DFT results

According to PET-MAD-S 1.6 (machine-learned potential), the AlB2-type yttrium diboride (11-20) surface (6.5 Å film) has a surface formation energy of 1.96 J/m^2.
At the DFT-PBE level, the SnSiO₄ (010) surface (Cmmm) (9.7 Å film) (remark: doubtful: it includes the strain energy of another functional's geometry) shows a surface formation energy of 1.22 J/m^2.
At the PBEsol+D3(BJ) level, the zinc blende gallium arsenide (110) surface (F-43m) (6.0 Å film) (remark: doubtful: it includes the strain energy of another functional's geometry) shows a surface formation energy of 1.04 J/m^2. When it is measured, the surface energy is 0.76 J/m² (single crystal, (110) face, double cantilever beam).
At the PET-MAD-S 1.6 (machine-learned potential) level, the Al₂CS (11-20) surface (R3m) (10.2 Å film) shows a surface formation energy of 1.12 J/m^2.
At the DFT (LDA) level, the (110) surface of CaB6 (Pm-3m) (8.8 Å film) (remark: doubtful: it includes the strain energy of another functional's geometry) shows a surface formation energy of 3.22 J/m^2.
At the PET-OMat-S (machine-learned potential) level, the Zr₃RuW₂Si₃ (010) surface (Amm2) (18.3 Å film) shows a surface formation energy of 2.49 J/m^2.
At the DFT-PBE level, the (100) surface of Na4ZrCO6 (C2) (9.3 Å film) shows a surface formation energy of 0.46 J/m^2.
According to DFT-PBE, the (001) surface of FeB-type TiSi (Pnma) (4.9 Å film) (remark: doubtful: it includes the strain energy of another functional's geometry) has a surface formation energy of 2.36 J/m^2.
At the DFT-r2SCAN level, the FeCoNi₂ (110) surface (Pmmm) (8.0 Å film) (remark: doubtful: it includes the strain energy of another functional's geometry) shows a surface formation energy of 2.28 J/m^2.
According to DFT-PBE, the Ge₂N₂O (110) surface (Imm2) (11.8 Å film) has a surface formation energy of 1.49 J/m^2.
According to DFT (LDA), the MoCr₂Ge₆ (001) surface (C222) (13.4 Å film) (remark: doubtful) has a surface formation energy of 1.53 J/m^2.
According to DFT-r2SCAN, the MgCdSSe (11-20) surface (P3m1) (10.4 Å film) has a surface formation energy of 0.43 J/m^2.
According to PET-OMat-S+D3(BJ) (machine-learned potential), the Y₂GaAlN₄ (010) surface (Cm) (5.2 Å film) has a surface formation energy of 1.26 J/m^2.
At the MACE-MPA-0 (machine-learned potential) level, the TiCrCN (11-20) surface (R3m) (5.9 Å film) (remark: not the ground state) shows a surface formation energy of 2.33 J/m^2.
At the DFT (LDA) level, the Al₂PAs (11-20) surface (R3m) (6.0 Å film) (remark: doubtful: it includes the strain energy of another functional's geometry) shows a surface formation energy of 1.05 J/m^2.
According to DFT-PBE, the Ta₆CN₅ (010) surface (Amm2) (9.1 Å film) has a surface formation energy of 3.18 J/m^2.
According to DFT-PBEsol, the InGaSbAs (11-20) surface (P3m1) (6.4 Å film) has a surface formation energy of 0.39 J/m^2.
According to DFT-PBE, the magnesium metavanadate (010) surface (C2/m) (6.9 Å film) has a surface formation energy of 0.35 J/m^2.
At the PW91 level, the Ti₂Pt₂GeSi (11-20) surface (R3m) (8.3 Å film) (remark: doubtful: it includes the strain energy of another functional's geometry) shows a surface formation energy of 1.99 J/m^2.
At the DFT-PBEsol level, the B1 rubidium bromide (110) surface (19.4 Å film) shows a surface formation energy of 0.21 J/m^2.
At the PBE+D3(BJ) level, the (001) surface of CuP2 (P21/c) (7.0 Å film) (remark: doubtful: it includes the strain energy of another functional's geometry) shows a surface formation energy of 1.60 J/m^2.
At the DFT-PBE level, the Ga₃AlS₆ (010) surface (Cm) (5.5 Å film) (remark: doubtful: the cells may differ in a second way, such as a distortion that only some of them made, so their differences needn't come from the stated change) shows a surface formation energy of 0.16 J/m^2.
At the DFT-r2SCAN level, the (111) surface of PtCu3 (Pm-3m) (8.6 Å film) shows a surface formation energy of 1.61 J/m^2.
At the DFT-PBE level, a (111)-oriented surface of cesium hexachloroiridate(IV) (Fm-3m) (5.8 Å film) (remark: doubtful: it includes the strain energy of another functional's geometry) shows a surface formation energy of 0.08 J/m^2.